orthorhombic Ho-Ni-Sn compound Ho6Ni2Sn (space group Immm) / r²SCAN (remark: 4f levels left out) / theoretical band gap 0.00 eV
cubic barium plutonium oxide (Ba3Pu4O12) (space group Im-3) / HSE / theoretical band gap 2.42 eV
rhombohedral manganese tungsten fluoride (MnWF6) (space group R-3) / HSE / theoretical band gap 2.05 eV
monoclinic radium iridium sulfide (RaIr4S8) (space group C2/m) / HSE / theoretical band gap 1.52 eV
orthorhombic V-Ru-Pt compound V3Ru3Pt2 (space group Pmmm) / r²SCAN / theoretical band gap 0.00 eV
orthorhombic scandium zirconium phosphide (Sc2ZrP3) (space group Pnma) / r²SCAN / theoretical band gap 0.00 eV
monoclinic strontium cobalt oxide (Sr3Co2O6) (space group C2) / HSE / theoretical band gap 0.00 eV
rhombohedral chromium vanadium oxide (CrVO3) (space group R-3) / HSE / theoretical band gap 2.75 eV
orthorhombic barium copper chromium telluride (BaCuCrTe3) (space group Cmcm) / HSE / theoretical band gap 0.00 eV
Ni3CrSe4 (space group P-43m) / r²SCAN / theoretical band gap 0.00 eV
rhombohedral samarium ruthenium oxide (Sm6RuO12) (space group R-3) / HSE (remark: 4f levels left out) / theoretical band gap 1.03 eV
orthorhombic cesium lithium titanium antimonide (Cs2LiTiSb2) (space group Ibam) / HSE / theoretical band gap 1.34 eV
triclinic sodium titanium oxide (Na4TiO4) (space group P-1) / HSE / theoretical band gap 4.95 eV
Au3Ga2Al (space group Pmmn) / r²SCAN / theoretical band gap 0.00 eV
triclinic C5H5F5O2Zn (space group P-1) / HSE / theoretical band gap 4.41 eV
KPuSn2Cl8 (space group P-1) / HSE / theoretical band gap 3.32 eV